Simulation summary

[GW (G₀W₀@PBE)] brucite H₂MgO₂ (P3̄m1), shear strain of +3.6% between the [112̄0] and [11̄00] directions: calculated smallest direct gap = 7.532 eV
[DFT-PBEsol] BeCdSSe (P3m1), -1.5% isotropic strain within the (0001) plane: calculated smallest direct gap = 0.805 eV
[vdW-DF-C09] As₂Mg₂Sr (P3̄m1): calculated smallest direct gap = 1.622 eV
[GW (G₀W₀@PBE)] tetragonal O₂Zr, +3% isotropic strain within the (001) plane: calculated smallest direct gap = 4.952 eV [experimental value: O2Zr (tetragonal, P42/nmc): smallest direct gap = 5.87 eV (film, nanostructure, 5 nm layers in Al2O3 nanolaminate, Al2O3 absorption subtracted, optical transmission and reflection)]
[GW (G₀W₀@PBE)] CdMgS₃Zn (P3m1): calculated smallest direct gap = 2.835 eV
[r2SCAN+D4] rocksalt BaSe, +1% biaxial strain in (001), no Poisson relaxation: calculated smallest direct gap = 2.594 eV [experimental value: unstrained BaSe (NaCl structure, Fm-3m): smallest direct gap = 3.66 eV (2 K, at X)]
[HSE06@PBE] ordered Ga₀.₅Al₀.₅N (R3m), at a pressure of 4.5 GPa: calculated smallest direct gap = 4.217 eV
[rSCAN] AlN₃Sc₂ (I4/mmm): calculated smallest direct gap = 0.783 eV
[DFT-PBEsol] ordered In₀.₅Al₀.₅N (P3m1): calculated smallest direct gap = 0.928 eV [experimental value: In0.5Al0.5N (alloy, wurtzite, P63mc): optical gap = 2.56 eV (film, sputtered on sapphire, degenerate n-type 10^20-10^21 cm-3, Burstein-Moss shifted)]
[DFT-r2SCAN] zincblende Si₀.₅Ge₀.₅ (F4̄3m), -1% isotropic strain within the (001) plane: calculated smallest direct gap = 2.223 eV
[GW (G₀W₀@PBEsol)] KLiSe (P4/nmm): calculated smallest direct gap = 4.121 eV
[HSE06@PBE] wurtzite AlN (P6₃mc), +1.5% [11̄00] uniaxial strain: calculated smallest direct gap = 5.415 eV [experimental value: unstrained AlN (2H, P63mc): band gap = 6.2 eV (300 K)]